A nickel atom occupying a cobalt lattice site in monoclinic C2 Co1 La1 [Cc] (on 1 of 8 sublattice sites) was studied in HSE06, where its substitution energy E_sub equals -0.53 eV.
A neutral vacant antimony site (5-fold site) in tetragonal Hf2 Sb3 Sn1 [P-4m2] (24-atom supercell) was studied in LDA+SOC, where its mean density of states in a window of roughly ±0.4 eV centred on E_F equals 0.407 states/eV per atom.
Within r²SCAN, the (100) surface of Hf2In5 [P4/mbm] (10.2 Å film) is found to have a calculated energy gap of 0.00 eV.
tetragonal Au1 Pd1 Si2 Sr1 [I-4m2] was studied in r²SCAN, where its lattice parameter along the a axis equals 4.375 Å and its c-axis length equals 9.980 Å.